DFT results

Crystal & Space group & System & Method & Remark & Specific surface energy [J m⁻²] \\
\hline
(11$\bar{2}$0)-oriented Ti$_{2}$Nb$_{2}$C$_{3}$N surface & No. 166 & 4.6 Å film & PBEsol & - & 3.53 \\
(110)-oriented Pb$_{7}$S$_{3}$Se$_{4}$ surface & No. 12 & 8.3 Å film & r2SCAN & - & 0.36 \\
(10$\bar{1}$1)-oriented Co$_{2}$AuSn$_{4}$ surface & No. 166 & 10.7 Å film & HSE06 & doubtful: it includes the strain energy of another functional's geometry & 1.05 \\
(11$\bar{2}$0)-oriented Mo$_{2}$GaC surface & No. 160 & 7.5 Å film & PBEsol & - & 2.52 \\
germanium disulfide (GeS$_{2}$) & No. 43 & (010) surface plane, 20.7 Å film & r2SCAN & - & 0.30 \\
(0001)-oriented Y$_{2}$Pd$_{6}$B surface & No. 166 & 4.6 Å film & HSE12s & doubtful: it includes the strain energy of another functional's geometry & 1.22 \\
Ca2W2N5 & C2/m & (001) surface, 11.4 Å film & rMS-RPBEl & doubtful: it includes the strain energy of another functional's geometry & 0.62 \\
(001)-oriented CaMg$_{4}$Pd$_{2}$ surface & No. 136 & 11.0 Å film & r2SCAN+rVV10 & - & 1.08 \\